Computed values

hexagonal BaVS3 by r²SCAN → magnitude of e²qQ/h at the V site 1.45 MHz, highest NQR transition frequency for V 0.311 MHz, principal EFG component Vzz at the S site -2.98 ×10²¹ V/m², η of the EFG at S 0.24, magnitude of e²qQ/h at the S site 5.00 MHz, highest NQR transition frequency for S 2.52 MHz
Ba6PtZn (P-31c) by r²SCAN → magnitude of e²qQ/h at the Zn site 1.81 MHz, highest NQR transition frequency for Zn 0.542 MHz
rhombohedral CaGa2SnO6 (R-3) by r²SCAN → magnitude of e²qQ/h at the O site 2.45 MHz, highest NQR transition frequency for O 0.706 MHz
rhombohedral SrAu4Ga2Sn (R-3m) by r²SCAN → magnitude of e²qQ/h at the Ga site 42.6 MHz, highest NQR transition frequency for Ga 21.3 MHz, principal EFG component Vzz at the Sn site 0.23 ×10²¹ V/m², η of the EFG at Sn 0.00
La2Pt4GeSb3 (P-4m2) by r²SCAN → magnitude of e²qQ/h at the Ge site 35.4 MHz, highest NQR transition frequency for Ge 5.90 MHz
tetragonal Cs3Re2OCl10 (I4/mmm) by r²SCAN+rVV10 → magnitude of e²qQ/h at the O site 2.65 MHz, highest NQR transition frequency for O 0.791 MHz
tetragonal Ni9GeAs2 (P4/mmm) by r²SCAN → magnitude of e²qQ/h at the As site 5.11 MHz, highest NQR transition frequency for As 2.56 MHz
CsCo2PdBr8 (R-3) by r²SCAN+U+rVV10 → magnitude of e²qQ/h at the Co site 13.8 MHz, highest NQR transition frequency for Co 2.87 MHz
monoclinic BaBe(PO4)F (Cc) by r²SCAN → magnitude of e²qQ/h at the Be site 0.092 MHz, highest NQR transition frequency for Be 0.047 MHz, principal EFG component Vzz at the P site -1.71 ×10²¹ V/m², η of the EFG at P 0.03, principal EFG component Vzz at the F site 4.74 ×10²¹ V/m², η of the EFG at F 0.08
orthorhombic BaCaMgSbP (Cmc2_1) by r²SCAN+rVV10 → magnitude of e²qQ/h at the Ca site 1.03 MHz, highest NQR transition frequency for Ca 0.205 MHz, principal EFG component Vzz at the Mg site -1.14 ×10²¹ V/m², η of the EFG at Mg 0.49, magnitude of e²qQ/h at the Mg site 5.51 MHz, highest NQR transition frequency for Mg 1.58 MHz
La2CuZn7 (P-4m2) by r²SCAN → magnitude of e²qQ/h at the Cu site 25.3 MHz, highest NQR transition frequency for Cu 12.6 MHz
CaCr2As2 (I4/mmm) by r²SCAN → magnitude of e²qQ/h at the Cr site 8.46 MHz, highest NQR transition frequency for Cr 4.23 MHz, principal EFG component Vzz at the As site 8.99 ×10²¹ V/m², η of the EFG at As 0.00, magnitude of e²qQ/h at the As site 67.6 MHz, highest NQR transition frequency for As 33.8 MHz